Calculated properties

PBEsol at r2SCAN's lattice gives a defect pair of substitutional nitrogen on the oxygen site and hydrogen at an interstitial site (N_O–H_i) in tetragonal germanium(IV) oxide (Cs-symmetric defect, net charge 0) a H...O separation between the hydrogen of the defect and the closest acceptor it points towards of 1.919 Å and a N–H bond length at the defect of 1.037 Å.

r²SCAN gives a defect pair of substitutional calcium on the yttrium site and hydrogen at an interstitial site (Ca_Y–H_i) in bixbyite yttrium sesquioxide (charge 0, C1 symmetry, atom: the defect's H, with 1 O, 2 Y and 1 Ca as neighbours) a H···O distance to the nearest acceptor that the O–H bond points toward of 2 Å, a R(O···O) to the nearest acceptor faced by the O–H group of 2.81 Å and a ∠O–H···O (nearest acceptor faced by O–H) of 137 °.

r²SCAN predicts that a defect pair of a vacancy on the aluminum sublattice and hydrogen at an interstitial site (V_Al–H_i) in rhombohedral lanthanum aluminium oxide (R-3c, No. 167) (charge -2, C1 symmetry, atom: the defect's H, with 1 O and 4 La as neighbours) (remark: the structure changed as it relaxed) has a H···O distance to the nearest acceptor that the O–H bond points toward of 2.14 Å, a R(O···O) to the nearest acceptor faced by the O–H group of 2.8 Å and a ∠O–H···O (nearest acceptor faced by O–H) of 123 °.